First-principles data

crystal & case & functional & remark & Bader charge of the reacting Cu atom at the transition state [e] & Bader charge of the reacting C atom at the transition state [e] & Bader charge of the reacting H atom at the transition state [e] \\
\hline
bare Cu(111) & reaction Hf(NEtMe)4 → C12H31HfN4* + H* (by C-H scission; Hf(NEtMe)4 = tetrakis(ethylmethylamido)hafnium) at a full inhibitor layer of 3-hexyne (bound by hexyne → C6H9* + ½ H2; 2.7 per nm²), 1.48 nm² cell & r2SCAN+rVV10 & an unconfirmed saddle; the inhibitors move aside, over an unknown barrier & 0.04 & 0.54 & -0.25 \\